Relaxed structures from a DFT study of interstitial O near the interface of orthorhombic Hf0.5Zr0.5O2(100) on amorphous SiO2

They can include metastable forms and reference structures, such as a clean host or a free molecule. Learned potentials proposed many of the starting structures, and made any amorphous part.

A periodic cell (Hf25O175Si37Zr25, charge -1, net moment 1 μB), relaxed in HSE06:
262
Lattice="11.3069 0 0 0.0483 11.343 0 0 0 25.8547" pbc="T T T"
O 6.493 1.169 0.148
O 2.882 5.988 0.149
O 9.702 7.961 0.055
O 11.269 10.205 0.087
O 4.926 7.627 0.223
O 0.362 6.761 0.318
O 7.233 8.776 0.324
O 9.35 1.949 0.416
O 4.925 4.169 0.382
O 2.5 10.93 0.378
Zr 9.103 4.074 0.925
Zr 2.429 1.819 0.955
Hf 1.094 4.96 0.963
Hf 3.599 9.302 1.076
Zr 6.871 10.768 1.132
Zr 11.323 8.551 1.233
Hf 5.952 2.816 1.326
Zr 4.644 5.84 1.31
Hf 10.475 0.564 1.431
Hf 8.241 7.371 1.433
O 4.239 1.649 1.802
O 10.923 3.729 1.869
O 6.587 6.192 1.881
O 1.898 8.459 1.902
O 8.779 10.737 1.854
O 0.94 1.071 2.449
O 5.381 10.081 2.356
O 7.693 3.347 2.469
O 2.023 3.388 2.453
O 3.176 5.58 2.649
O 8.89 5.612 2.612
O 9.931 7.92 2.59
O 6.514 1.031 2.718
O 4.182 7.906 2.67
O 11.045 10.207 2.712
O 0.71 6.175 2.943
O 5.284 4.084 3.006
O 3.048 10.732 3.022
O 9.819 1.614 3.127
O 7.536 8.585 3.055
Zr 4.638 0.51 3.57
Zr 0.254 2.838 3.608
Zr 2.439 7.324 3.62
Zr 7.065 5.122 3.654
Zr 9.267 9.683 3.736
Hf 5.68 8.599 3.946
Hf 7.966 1.813 4.012
Hf 3.44 4.066 4.004
Hf 10.309 6.298 4.021
Hf 1.279 10.872 3.973
O 3.536 1.975 4.468
O 10.365 4.244 4.541
O 5.839 6.54 4.496
O 1.279 8.794 4.516
O 8.122 11.107 4.557
O 0.537 1.269 5.024
O 5.091 10.35 5.011
O 7.315 3.561 5.073
O 2.776 5.81 5.119
O 9.595 8.086 5.083
O 1.699 3.542 5.238
O 8.486 5.824 5.238
O 6.212 1.3 5.332
O 3.963 8.084 5.267
O 10.736 10.371 5.28
O 4.7 4.263 5.717
O 0.212 6.534 5.723
O 6.978 8.832 5.696
O 2.492 11.083 5.715
O 9.195 2.033 5.761
Zr 2.33 1.791 6.266
Zr 9.123 4.083 6.295
Zr 4.593 6.346 6.267
Zr 0.094 8.627 6.267
Zr 6.871 10.894 6.278
Hf 10.383 0.631 6.598
Hf 1.382 5.132 6.649
Hf 8.136 7.432 6.591
Hf 3.672 9.68 6.598
Hf 5.875 2.885 6.653
O 6.437 6.249 7.123
O 1.94 8.578 7.142
O 4.149 1.757 7.192
O 10.96 3.997 7.181
O 8.69 10.854 7.191
O 0.836 1.143 7.587
O 5.415 10.25 7.649
O 7.638 3.447 7.726
O 3.157 5.671 7.692
O 9.906 7.969 7.652
O 8.787 5.7 7.848
O 11.05 10.224 7.826
O 2.003 3.402 7.941
O 4.286 7.994 7.87
O 6.535 1.172 7.984
O 0.773 6.284 8.34
O 7.537 8.585 8.336
O 9.787 1.773 8.426
O 5.259 3.976 8.42
O 3.084 10.841 8.368
Zr 4.752 0.653 8.949
Zr 0.191 2.894 8.938
Zr 6.95 5.235 8.905
Zr 2.513 7.444 8.868
Zr 9.24 9.751 8.877
Hf 1.236 10.835 9.134
Hf 10.225 6.435 9.174
Hf 7.945 1.944 9.343
Hf 3.437 4.056 9.337
Hf 5.717 8.723 9.279
O 5.716 6.63 9.689
O 1.231 8.783 9.657
O 10.333 4.373 9.829
O 3.557 1.986 9.997
O 8.325 11.298 9.985
O 0.662 1.228 10.094
O 9.617 8.174 10.235
O 5.189 10.488 10.238
O 2.746 5.844 10.254
O 7.316 3.725 10.411
O 8.427 5.993 10.397
O 10.733 10.395 10.357
O 6.214 1.475 10.632
O 1.62 3.559 10.625
O 3.905 8.223 10.551
O 7.033 8.982 10.948
O 4.677 4.33 11.046
O 11.331 6.575 11.009
O 9.173 2.236 11.14
O 2.286 10.863 11.115
Zr 4.469 6.426 11.439
Zr 0.138 8.686 11.436
Zr 2.187 1.569 11.5
Zr 9.056 4.299 11.483
Hf 9.982 0.43 11.651
Zr 6.75 10.987 11.676
Hf 1.243 5.282 11.841
Hf 8.244 7.581 11.824
Hf 5.915 3.068 12.095
O 6.396 6.408 12.15
O 1.822 8.267 12.295
Hf 3.356 9.521 12.306
O 10.871 4.014 12.513
O 0.275 1.504 12.589
O 8.462 11.152 12.598
O 3.011 5.843 12.825
O 9.897 8.212 12.878
O 10.971 10.357 12.932
O 3.463 1.014 12.967
O 8.787 5.83 12.98
O 6.08 1.293 13.133
O 5.167 10.419 13.076
O 7.455 3.838 13.223
O 4.628 7.766 13.178
O 1.894 3.298 13.265
Si 0.283 2.886 13.4
O 7.303 8.312 13.529
O 4.532 3.437 13.563
Si 6.118 7.269 13.561
Si 4.787 0.531 13.772
O 0.806 5.87 13.765
Si 10.337 9.312 14.007
Si 7.816 5.185 14.128
O 2.716 9.879 14.18
Si 2.279 6.147 14.313
Si 3.166 3.53 14.372
O 6.493 6.051 14.605
O 0.302 8.757 14.816
O 11.037 2.687 14.855
O 9.206 9.639 15.117
O 2.897 4.91 15.162
O 2.522 7.462 15.195
Si 1.872 8.953 15.177
O 4.75 0.683 15.4
O 2.854 2.373 15.467
O 8.695 5.016 15.47
O 0.353 0.318 15.995
Si 11.05 1.79 16.195
Si 4.091 1.841 16.354
O 9.491 7.391 16.444
O 5.047 3.158 16.511
O 9.497 1.601 16.593
Si 9.2 8.983 16.612
Si 9.393 5.804 16.71
O 1.777 9.57 16.695
O 10.787 5.052 17.049
Si 0.542 10.511 17.152
O 0.52 2.669 17.306
O 7.475 3.082 17.309
O 7.77 9.206 17.398
O 10.442 9.705 17.383
Si 6.016 3.599 17.724
O 3.668 1.412 17.864
Si 8.681 2.186 17.852
Si 11.056 3.845 18.11
O 6.065 5.181 18.089
O 8.602 5.594 18.085
O 0.847 11.338 18.514
O 8.076 0.96 18.69
O 9.709 3.126 18.687
Si 7.049 8.959 18.862
O 5.53 2.787 19.029
Si 7.292 5.845 18.954
O 7.268 7.417 19.219
O 5.439 9.102 19.175
Si 4.236 1.873 19.332
O 0.618 4.358 19.339
O 1.265 6.912 19.694
O 7.778 9.973 19.883
Si 8.43 0.076 19.992
Si 0.298 10.949 19.986
O 4.705 0.569 20.132
O 0.547 9.374 20.061
O 10.051 11.245 20.099
O 3.268 2.678 20.366
O 7.406 5.123 20.377
Si 1.121 5.453 20.381
O 3.074 8.73 20.421
Si 1.537 8.243 20.58
Si 4.681 8.822 20.609
O 2.58 5.093 20.926
O 0.962 0.419 21.163
O 5.023 4.405 21.188
O 7.951 0.874 21.277
Si 3.528 3.911 21.424
O 5.205 7.482 21.352
Si 6.537 4.646 21.648
Si 4.68 0.197 21.715
O 0.149 5.553 21.671
O 5.052 9.97 21.69
O 7.187 3.276 22.133
O 1.043 7.96 22.097
O 3.246 0.445 22.349
Si 7.219 1.705 22.424
O 5.729 1.09 22.546
Si 1.676 0.64 22.582
O 6.48 5.771 22.808
Si 0.441 6.642 22.848
Si 5.465 7.032 22.892
O 3.33 3.653 23.013
O 1.363 2.114 23.168
O 4.083 6.704 23.639
O 10.399 6.777 23.711
O 1.258 10.891 23.691
O 8.081 1.553 23.756
O 1.623 6.234 23.848
O 6.203 8.19 23.764
Si 2.482 2.837 24.138
Si 2.833 6.951 24.678
O 3.294 1.729 24.959
O 2.664 8.474 25.18
Si 10.19 6.427 25.299
Si 5.896 8.636 25.27
Si 1.178 11.06 25.283
Si 7.983 1.648 25.359
O 8.454 11.226 25.416
O 1.86 3.564 25.499
O 10.691 4.789 25.537
O 5.224 10.07 25.592
O 7.508 3.271 25.705
O 0.599 1.178 25.786
O 8.641 5.881 25.832

A periodic cell (Hf25O175Si37Zr25, charge -2), relaxed in HSE06:
262
Lattice="11.3069 0 0 0.0483 11.343 0 0 0 25.8547" pbc="T T T"
O 6.494 1.208 0.061
O 2.897 5.982 0.117
O 9.718 7.977 0.118
O 11.271 10.118 0.075
O 4.962 7.619 0.232
O 9.495 2.201 0.343
O 0.405 6.796 0.303
O 7.265 8.804 0.303
O 4.899 4.162 0.365
O 2.495 10.899 0.394
Zr 9.092 4.146 0.937
Zr 2.365 1.776 0.975
Hf 1.102 4.988 0.971
Hf 3.634 9.305 1.085
Zr 6.927 10.823 1.055
Hf 10.204 0.461 1.251
Hf 5.943 2.807 1.289
Zr 4.634 5.823 1.31
Zr 11.333 8.528 1.317
Hf 8.226 7.391 1.464
O 4.217 1.632 1.788
O 10.915 3.86 1.928
O 6.582 6.155 1.861
O 1.935 8.466 1.904
O 8.697 10.504 2.035
O 0.902 1.06 2.435
O 5.426 10.07 2.357
O 2.002 3.357 2.453
O 7.659 3.36 2.482
O 3.114 5.563 2.613
O 8.867 5.623 2.632
O 9.917 7.897 2.643
O 6.529 1.031 2.67
O 4.196 7.879 2.672
O 11.019 10.199 2.709
O 0.696 6.246 2.945
O 9.738 1.573 3.022
O 5.244 4.095 2.991
O 3.051 10.719 3.021
O 7.514 8.424 3.156
Zr 4.644 0.493 3.533
Zr 0.21 2.776 3.534
Zr 7.043 5.118 3.646
Zr 2.437 7.325 3.62
Zr 9.248 9.65 3.79
Hf 5.668 8.59 3.949
Hf 1.242 10.88 3.925
Hf 7.943 1.808 3.998
Hf 3.408 4.045 3.982
Hf 10.295 6.272 4.032
O 3.52 1.95 4.458
O 5.791 6.51 4.51
O 1.256 8.781 4.51
O 10.341 4.214 4.552
O 8.099 11.106 4.599
O 0.495 1.245 5.017
O 5.073 10.345 5.021
O 7.291 3.55 5.079
O 2.765 5.789 5.106
O 9.592 8.035 5.134
O 1.677 3.516 5.233
O 6.178 1.297 5.312
O 8.457 5.804 5.251
O 3.937 8.075 5.271
O 10.717 10.348 5.29
O 9.183 2.017 5.745
O 4.668 4.237 5.719
O 0.21 6.509 5.736
O 6.961 8.825 5.731
O 2.459 11.065 5.711
Zr 2.313 1.765 6.238
Zr 9.109 4.065 6.279
Zr 4.576 6.326 6.254
Zr 0.088 8.607 6.262
Zr 6.849 10.893 6.273
Hf 10.367 0.615 6.589
Hf 5.854 2.874 6.64
Hf 1.37 5.101 6.638
Hf 8.123 7.414 6.599
Hf 3.654 9.675 6.588
O 6.416 6.23 7.132
O 1.928 8.563 7.147
O 4.127 1.739 7.191
O 10.943 3.982 7.191
O 8.67 10.842 7.21
O 0.815 1.133 7.585
O 7.618 3.432 7.731
O 3.138 5.652 7.692
O 9.895 7.958 7.675
O 5.393 10.237 7.66
O 11.037 10.21 7.826
O 1.987 3.385 7.949
O 8.773 5.686 7.856
O 4.269 7.98 7.875
O 6.516 1.158 7.979
O 0.76 6.266 8.347
O 9.767 1.762 8.428
O 5.241 3.961 8.426
O 7.523 8.564 8.359
O 3.064 10.831 8.37
Zr 4.73 0.64 8.94
Zr 0.173 2.881 8.93
Zr 6.934 5.222 8.899
Zr 2.494 7.427 8.859
Zr 9.227 9.737 8.873
Hf 1.216 10.827 9.127
Hf 10.212 6.425 9.174
Hf 7.925 1.935 9.336
Hf 3.419 4.045 9.33
Hf 5.697 8.713 9.276
O 5.698 6.617 9.697
O 1.22 8.773 9.663
O 10.321 4.362 9.838
O 3.54 1.973 10.002
O 8.309 11.289 9.997
O 0.647 1.216 10.097
O 5.17 10.478 10.243
O 2.734 5.831 10.258
O 9.604 8.163 10.25
O 7.3 3.715 10.417
O 8.412 5.983 10.401
O 10.717 10.386 10.355
O 6.198 1.467 10.634
O 1.605 3.547 10.635
O 3.89 8.212 10.561
O 11.32 6.567 11.014
O 7.011 8.972 10.963
O 9.157 2.228 11.141
O 4.66 4.316 11.053
O 2.273 10.853 11.12
Zr 4.458 6.414 11.438
Zr 0.125 8.678 11.433
Zr 2.17 1.56 11.498
Zr 9.043 4.29 11.479
Hf 9.96 0.421 11.646
Zr 6.736 10.979 11.672
Hf 1.23 5.271 11.84
Hf 8.23 7.573 11.824
Hf 5.902 3.059 12.092
O 6.385 6.393 12.157
O 1.806 8.263 12.307
Hf 3.345 9.51 12.296
O 10.856 4.006 12.52
O 0.254 1.496 12.595
O 8.446 11.145 12.605
O 2.995 5.834 12.828
O 9.884 8.204 12.885
O 10.959 10.352 12.929
O 3.444 1.011 12.976
O 8.776 5.821 12.982
O 6.063 1.284 13.135
O 5.149 10.411 13.077
O 7.442 3.826 13.232
O 4.616 7.75 13.186
O 1.877 3.286 13.279
Si 0.266 2.877 13.404
O 7.292 8.296 13.541
O 4.519 3.429 13.572
Si 6.106 7.255 13.565
Si 4.769 0.522 13.772
O 0.791 5.861 13.769
Si 10.325 9.31 14.004
Si 7.804 5.176 14.127
O 2.709 9.872 14.181
Si 2.264 6.14 14.312
Si 3.153 3.521 14.379
O 6.481 6.037 14.611
O 0.288 8.761 14.823
O 11.016 2.686 14.862
O 9.197 9.648 15.115
O 2.883 4.904 15.166
O 2.502 7.455 15.2
Si 1.861 8.95 15.173
O 4.738 0.673 15.404
O 2.847 2.37 15.486
O 8.689 5.019 15.471
O 0.351 0.329 15.998
Si 11.042 1.798 16.205
Si 4.089 1.833 16.363
O 9.479 7.401 16.447
O 5.051 3.147 16.506
O 9.494 1.598 16.621
Si 9.194 8.996 16.61
Si 9.384 5.812 16.707
O 1.77 9.574 16.693
O 10.78 5.066 17.052
Si 0.54 10.519 17.152
O 0.512 2.685 17.312
O 7.471 3.081 17.324
O 7.767 9.229 17.397
O 10.437 9.717 17.381
Si 6.009 3.608 17.718
O 3.685 1.408 17.881
Si 8.677 2.192 17.877
Si 11.049 3.862 18.117
O 6.056 5.197 18.052
O 8.593 5.599 18.082
O 0.798 0.011 18.509
O 8.077 0.976 18.731
O 9.704 3.143 18.699
Si 7.274 5.856 18.935
Si 7.052 8.977 18.863
O 5.515 2.826 19.035
O 7.256 7.427 19.197
O 5.447 9.134 19.185
O 0.604 4.379 19.349
Si 4.243 1.887 19.352
O 1.299 6.915 19.697
O 7.803 9.969 19.889
Si 8.444 0.078 20.023
O 0.556 9.366 20.006
Si 0.313 10.945 19.984
O 10.069 11.252 20.109
O 4.748 0.606 20.165
O 3.256 2.68 20.375
O 7.366 5.127 20.352
Si 1.112 5.468 20.398
O 3.086 8.754 20.429
Si 1.549 8.257 20.572
Si 4.693 8.844 20.622
O 2.554 5.08 20.958
O 0.997 0.373 21.173
O 4.997 4.405 21.221
O 7.969 0.847 21.321
O 5.222 7.499 21.348
Si 3.504 3.9 21.455
Si 6.523 4.641 21.639
Si 4.709 0.219 21.749
O 0.124 5.605 21.671
O 5.069 9.988 21.703
O 7.187 3.269 22.083
O 1.03 8.004 22.083
O 3.266 0.464 22.361
Si 7.256 1.714 22.463
Si 1.69 0.612 22.606
O 5.764 1.089 22.594
O 6.5 5.775 22.79
Si 0.435 6.69 22.852
Si 5.484 7.035 22.89
O 3.295 3.634 23.037
O 1.337 2.086 23.166
O 4.102 6.694 23.623
O 10.405 6.842 23.728
O 1.289 10.848 23.7
O 8.147 1.637 23.767
O 1.637 6.271 23.817
O 6.218 8.191 23.763
Si 2.438 2.813 24.16
Si 2.853 6.96 24.664
O 3.243 1.697 24.969
O 2.723 8.482 25.166
Si 10.202 6.472 25.319
Si 5.915 8.636 25.275
Si 1.171 11.002 25.299
Si 8.069 1.712 25.381
O 1.814 3.547 25.513
O 10.694 4.845 25.547
O 5.243 10.073 25.583
O 7.494 3.313 25.74
O 8.588 0.132 25.759
O 0.556 1.104 25.774
O 8.633 5.931 25.818

A periodic cell (Hf25O175Si37Zr25, charge +1, net moment 1 μB), relaxed in HSE06:
262
Lattice="11.3069 0 0 0.0483 11.343 0 0 0 25.8547" pbc="T T T"
O 2.833 5.989 0.055
O 9.673 7.988 0.069
O 11.18 10.252 0.073
O 6.688 1.173 0.154
O 4.732 7.77 0.22
O 7.124 8.755 0.201
O 9.281 1.885 0.302
O 0.35 6.79 0.299
O 4.899 4.22 0.418
O 2.423 10.87 0.374
Zr 2.42 1.844 0.982
Zr 9.118 4.123 0.961
Hf 1.077 4.971 0.979
Zr 11.328 8.592 1.224
Zr 6.903 10.8 1.224
Zr 4.62 5.946 1.257
Hf 5.91 2.852 1.363
Hf 3.654 9.561 1.402
Hf 10.47 0.614 1.458
Hf 8.273 7.357 1.473
O 4.258 1.641 1.806
O 1.953 8.456 1.774
O 8.797 10.772 1.833
O 10.917 3.717 1.86
O 6.554 6.261 1.861
O 7.697 3.373 2.433
O 0.957 1.098 2.478
O 2.021 3.43 2.461
O 5.415 10.149 2.458
O 3.205 5.622 2.603
O 8.88 5.648 2.602
O 9.954 7.94 2.598
O 6.517 1.094 2.732
O 11.053 10.245 2.701
O 4.188 7.975 2.751
O 0.718 6.185 2.922
O 5.306 4.057 3.033
O 7.531 8.657 2.98
O 3.07 10.766 3.032
O 9.815 1.658 3.115
Zr 0.273 2.874 3.643
Zr 2.432 7.337 3.638
Zr 4.706 0.596 3.682
Zr 7.049 5.139 3.675
Zr 9.282 9.716 3.751
Hf 7.984 1.851 4.031
Hf 3.445 4.109 4.01
Hf 5.712 8.617 4.023
Hf 1.261 10.918 4.014
Hf 10.325 6.326 4.05
O 3.534 2.023 4.468
O 10.371 4.274 4.529
O 5.869 6.565 4.5
O 1.29 8.824 4.473
O 8.122 11.138 4.546
O 0.528 1.311 5.038
O 5.091 10.381 5.048
O 7.321 3.591 5.064
O 2.786 5.843 5.093
O 9.6 8.118 5.08
O 1.708 3.575 5.239
O 8.504 5.848 5.235
O 6.193 1.327 5.317
O 3.994 8.103 5.309
O 10.761 10.403 5.275
O 4.704 4.293 5.712
O 0.239 6.57 5.704
O 7.013 8.864 5.689
O 2.502 11.118 5.707
O 9.194 2.056 5.76
Zr 2.329 1.827 6.303
Zr 9.123 4.109 6.323
Zr 4.597 6.368 6.312
Zr 0.099 8.657 6.29
Zr 6.879 10.928 6.315
Hf 10.379 0.661 6.634
Hf 8.149 7.449 6.619
Hf 3.673 9.707 6.633
Hf 5.866 2.918 6.678
Hf 1.383 5.156 6.669
O 6.447 6.272 7.123
O 1.939 8.603 7.134
O 4.154 1.776 7.192
O 10.964 4.02 7.175
O 8.7 10.867 7.187
O 0.846 1.161 7.592
O 9.926 7.98 7.65
O 7.639 3.467 7.722
O 3.155 5.694 7.683
O 5.433 10.262 7.664
O 11.049 10.246 7.832
O 2.006 3.422 7.941
O 8.792 5.719 7.855
O 4.282 8.014 7.89
O 6.542 1.19 7.97
O 0.774 6.298 8.337
O 7.546 8.595 8.333
O 9.792 1.794 8.417
O 5.256 3.997 8.414
O 3.09 10.861 8.372
Zr 6.959 5.249 8.931
Zr 2.517 7.457 8.897
Zr 9.245 9.759 8.902
Zr 4.768 0.665 8.974
Zr 0.2 2.91 8.962
Hf 10.234 6.441 9.199
Hf 1.243 10.841 9.156
Hf 5.723 8.729 9.304
Hf 7.953 1.952 9.362
Hf 3.441 4.058 9.368
O 5.722 6.638 9.689
O 1.226 8.79 9.655
O 10.338 4.38 9.837
O 3.563 1.994 10.004
O 8.328 11.305 9.977
O 0.669 1.242 10.092
O 9.622 8.181 10.239
O 5.184 10.496 10.25
O 2.748 5.851 10.254
O 7.323 3.73 10.407
O 8.434 5.996 10.41
O 10.738 10.404 10.369
O 6.216 1.477 10.624
O 1.627 3.564 10.63
O 3.911 8.228 10.552
O 7.043 8.989 10.946
O 4.685 4.339 11.044
O 0.03 6.58 11.018
O 9.177 2.236 11.14
O 2.277 10.864 11.117
Zr 2.189 1.565 11.52
Zr 9.053 4.301 11.506
Zr 4.465 6.436 11.454
Zr 0.144 8.692 11.459
Hf 9.987 0.428 11.673
Zr 6.748 10.988 11.694
Hf 8.247 7.586 11.847
Hf 1.238 5.28 11.864
Hf 5.909 3.067 12.11
O 6.393 6.422 12.152
O 1.835 8.267 12.288
Hf 3.361 9.534 12.334
O 10.869 4.004 12.53
O 0.283 1.498 12.581
O 8.46 11.152 12.602
O 3.016 5.831 12.831
O 9.905 8.208 12.888
O 3.466 0.978 12.97
O 8.781 5.829 12.996
O 10.969 10.352 12.95
O 6.078 1.29 13.13
O 5.186 10.411 13.093
O 7.449 3.841 13.216
O 4.624 7.775 13.179
O 1.889 3.283 13.276
Si 0.279 2.869 13.415
O 7.301 8.319 13.534
O 4.519 3.419 13.555
Si 6.114 7.278 13.57
Si 4.796 0.521 13.79
O 0.814 5.862 13.777
Si 10.348 9.299 14.031
Si 7.802 5.182 14.142
O 2.719 9.872 14.194
Si 2.29 6.131 14.326
Si 3.163 3.512 14.385
O 6.48 6.053 14.605
O 0.322 8.733 14.816
O 11.019 2.617 14.853
O 9.222 9.618 15.144
O 2.902 4.892 15.171
O 2.549 7.447 15.194
Si 1.888 8.93 15.191
O 4.763 0.681 15.413
O 2.858 2.351 15.471
O 8.664 4.985 15.485
O 0.34 0.249 16.035
Si 11.03 1.722 16.198
Si 4.095 1.835 16.369
O 9.499 7.348 16.423
O 5.045 3.157 16.522
O 9.476 1.554 16.596
Si 9.213 8.934 16.63
Si 9.389 5.767 16.715
O 1.796 9.521 16.713
O 10.779 4.993 17.019
Si 0.554 10.441 17.187
O 0.517 2.6 17.294
O 7.473 3.072 17.32
O 7.789 9.149 17.422
O 10.46 9.627 17.418
Si 6.017 3.6 17.733
O 3.665 1.413 17.877
Si 8.67 2.161 17.853
Si 11.061 3.791 18.079
O 6.082 5.181 18.099
O 8.624 5.59 18.111
O 0.886 11.209 18.572
O 8.048 0.946 18.695
O 9.715 3.091 18.681
Si 7.055 8.924 18.878
O 5.522 2.803 19.047
Si 7.309 5.823 18.979
O 5.435 9.076 19.145
Si 4.233 1.88 19.34
O 0.672 4.312 19.271
O 7.274 7.389 19.288
O 1.264 6.889 19.681
O 7.75 9.963 19.902
Si 8.416 0.061 19.988
Si 0.279 10.895 20.036
O 4.701 0.575 20.141
O 10.037 11.227 20.083
Si 1.086 5.416 20.331
O 0.48 9.325 20.267
O 3.27 2.679 20.389
O 7.41 5.051 20.387
O 3.044 8.734 20.389
Si 1.539 8.187 20.614
Si 4.652 8.814 20.559
O 2.496 5.056 21.007
O 0.931 0.43 21.18
O 5 4.44 21.234
O 7.965 0.884 21.278
O 5.147 7.457 21.299
Si 3.511 3.904 21.45
O 11.299 5.522 21.535
Si 4.661 0.174 21.709
Si 6.532 4.632 21.667
O 5.015 9.945 21.661
O 7.133 3.259 22.236
O 1.174 7.771 22.155
O 3.233 0.426 22.368
Si 7.204 1.666 22.427
Si 1.662 0.638 22.584
O 5.728 1.028 22.566
O 6.513 5.818 22.788
Si 0.375 6.483 22.778
Si 5.412 7.003 22.821
O 3.362 3.608 23.047
O 1.358 2.105 23.201
O 4.038 6.503 23.516
O 1.514 5.811 23.72
O 10.395 6.757 23.703
O 5.933 8.252 23.734
O 1.228 10.897 23.705
O 8.074 1.46 23.781
Si 2.485 2.816 24.16
Si 2.722 6.61 24.428
O 2.337 8.21 24.736
O 3.287 1.708 25.003
Si 5.646 8.771 25.208
Si 7.918 1.958 25.277
Si 10.188 6.45 25.296
O 7.647 9.9 25.305
Si 1.116 11.092 25.286
O 1.874 3.554 25.537
O 7.462 3.465 25.649
O 10.684 4.804 25.559
O 5.066 10.177 25.731
O 0.583 1.214 25.818
O 8.65 5.899 25.849
